Calculated properties

ScPb2PSe6 (Fm-3m), using the ScPb2PS6 cell parameters by DFT (PBEsol) → electronic DOS in a window of about ±0.2 eV centered on the Fermi energy 0.397 states/eV per atom
hcp Ag (P63/mmc) by r2SCAN meta-GGA → electronic DOS in a window of about ±0.2 eV centered on the Fermi energy 0.268 states/eV per atom, avg. Fermi velocity v_F 14.26 10⁵ m/s